Simulation summary

We ran PBEsol on rescaled r2SCAN geometries (VASP) on substitutional N on the C site at the (111) intrinsic stacking fault in SiC (space group F-43m) (charge state +1) (remark: not checked against measurements; uncertain by about 0.01 eV from the potential step across the fault) and found that its segregation energy (on the site nearest the fault plane, negative if bound, from the side of the polar fault on which the guest's energy is lower) is 0.181 eV and its segregation energy (on the lowest site near the fault, negative if bound, from the side of the polar fault on which the guest's energy is lower) is 0.007 eV.
We ran HSE06 on r2SCAN geometries on F on O's site at the I1 stacking fault on (0001) in ZnO (space group P63mc) (charge +1) (remark: not checked against measurements) and found that its segregation energy (on the site nearest the fault plane, negative if bound, from the side of the polar fault on which the guest's energy is lower) is 0.057 eV and its segregation energy (on the lowest site near the fault, negative if bound, from the side of the polar fault on which the guest's energy is lower) is -0.007 eV.